1. TiPd4Au (Cmme): r²SCAN permittivity at 633 nm (ε1) 4.3, permittivity at 633 nm (ε2) 37
2. HgSb2 (Cmcm): r²SCAN+rVV10 permittivity at 633 nm (ε1) -5.7, permittivity at 633 nm (ε2) 35
3. Al2Au3Pd3 (No. 189): r²SCAN permittivity at 633 nm (ε1) -6.5, permittivity at 633 nm (ε2) 8.9
4. RuMo (No. 12): r²SCAN permittivity at 633 nm (ε1) -3.8, permittivity at 633 nm (ε2) 42
5. Zn7Ga (Fm-3m): r²SCAN permittivity at 633 nm (ε1) -36, permittivity at 633 nm (ε2) 5.6
6. NiAgS2 (No. 166): r²SCAN permittivity at 633 nm (ε1) 7.8, permittivity at 633 nm (ε2) 8.4
7. AlVTi2 (No. 63): r²SCAN permittivity at 633 nm (ε1) 6.4, permittivity at 633 nm (ε2) 26
8. Cr2W3V2 (No. 166): r²SCAN permittivity at 633 nm (ε1) 3.2, permittivity at 633 nm (ε2) 29
9. La2Ge3Si (Imm2): r²SCAN permittivity at 633 nm (ε1) -7.1, permittivity at 633 nm (ε2) 19
10. PtPdNiMn (No. 47): r²SCAN permittivity at 633 nm (ε1) 2.6, permittivity at 633 nm (ε2) 22
11. FeLaGe3 (No. 107): r²SCAN permittivity at 633 nm (ε1) 5.4, permittivity at 633 nm (ε2) 23
12. Sc8CP3S3 (No. 166): r²SCAN permittivity at 633 nm (ε1) 4.5, permittivity at 633 nm (ε2) 3.6